La5Pd2Ga (Fmmm), neutral Ga interstitial, 32-atom cell, from the pure elements | HSE06 (remark: doubtful: it includes the strain energy of another functional's geometry) | formation energy -0.2 eV
Ta2NbCN2 (P3m1, No. 156) | HSE06 | density of states within about 0.4 eV of the Fermi level 0.337 states/eV per atom
TiIn3 (I4/mmm, No. 139), C(i)^×, 36-atom cell | r²SCAN | density of states within about 0.4 eV of the Fermi level 0.434 states/eV per atom
MnRuIrGe (F-43m, No. 216) | HSE06 | calculated band gap 0.0 eV
HfTi4N (P-1, No. 2) | r²SCAN | density of states within about 0.4 eV of the Fermi level 0.827 states/eV per atom
Y2HfN3 (P-3m1, No. 164), Sn(Hf), 1 in 4 | PBEsol | density of states within about 0.4 eV of the Fermi level 0.223 states/eV per atom
LaAgCuGe2 (I-4m2) | r²SCAN+D3(BJ)-ATM+SOC (remark: doubtful: it includes the strain energy of another functional's geometry) | formation energy -0.5 eV per atom
Ag5InF8 (C2/m, No. 12), V(F)^× (site 1 of 3), 28-atom cell | r²SCAN | mean outward shift of the defect site's first shell of neighbours 0.233 Å | largest shift of a host atom 0.908 Å
L21 GdPd2In, (110)-oriented surface, 4.8 Å film | PBEsol+SOC | net magnetic moment 1.7 μB per atom
Fe3B (Pnma, No. 62), (010)-oriented surface, 6.5 Å film | HSE06 | density of states within about 0.2 eV of the Fermi level 0.242 states/eV per atom | spin polarisation near the Fermi level 11.77 % | largest spin moment on one atom 2.955 μB
Co2Ni2Si3Ge5 (Cm, No. 8), V(Si)^× (site 3 of 3), 36-atom cell, from the pure elements | r²SCAN+rVV10 (remark: doubtful: it includes the strain energy of another functional's geometry) | formation energy 1.5 eV
Fe4GaAl5 (P4/mmm, No. 123) | SevenNet-0 (machine-learned potential) (remark: doubtful: it relaxed to a cell whose proportions differ from the given one's by over 8%) | bulk modulus 132 GPa